Simulation summary

- PbCa<sub>2</sub>CuSi<sub>2</sub>O<sub>8</sub> [P-3m1, trigonal]: DFT-HSE06 net magnetic moment μ 0.07 μ_B/atom